DFT results

Within DFT (r2SCAN), Cd2GeAs4 in #62 is found to have a modulus of rigidity (G) of 22 GPa and an E-modulus of 58 GPa.
AgCr2O4 in #227 was studied in DFT (r2SCAN), where its modulus of rigidity (G) equals 32 GPa and its E-modulus equals 91 GPa.
Within DFT (r2SCAN), ThRu2Ge2 in #139 is found to have a modulus of rigidity (G) of 78 GPa and an E-modulus of 203 GPa.
Within DFT (r2SCAN), CrNb5O6 in #123 is found to have a modulus of rigidity (G) of 143 GPa and an E-modulus of 357 GPa.